At the r2SCAN with HSE06 band edges level, substitutional Nd on the Ca site in double perovskite Ca₃TeO₆ (site 4e at 0.23 0.05 0.74, in the growth that favours it most) shows an E_form (EF at midgap) of -0.10 eV.

At the r2SCAN level, Ga and Mn on each other's sites in MnGa₄ [Im3̄m, No. 229] (charge: 0) shows a ΔE for site exchange of a nearby atom pair of 3.85 eV.